First-principles data

Calculations on gallium metaphosphate (GaP$_{3}$O$_{9}$) [Cc] with DFT (PBE) yield an average distance between Ga and its 6 nearest neighbours of 1.983 Å.

With DFT (PBE), we obtain for Sc$_{4}$In$_{2}$YGaN$_{8}$ [Immm] an average distance between Ga and its 6 nearest neighbours of 2.241 Å.